Within r2SCAN, Pd2PtCu in P4/mmm, no. 123 (same cell size and shape as Pd2PtAu) is found to have a ⟨dNN⟩ of 2.748 Å and an average nearest-neighbor distance at the 12-coordinate Cu site of 2.753 Å.
Within PBEsol, K3La3S3TeSe2 in Cm, no. 8 is found to have a speed of sound (longitudinal, polycrystalline) of 3.902 km/s, a polycrystalline transverse sound velocity of 2.240 km/s and a ΘD (elastic) of 236.5 K.
Within SevenNet-0 (machine-learned potential), RbYIn2Cl6 in R3, no. 146 is found to have a mean atomic volume of 34.9 Å^3/atom.
Zn5SSe3Te in R3m was studied in PET-MAD-S 1.6 (machine-learned potential), where its ΔEf equals -0.82 eV atom⁻¹.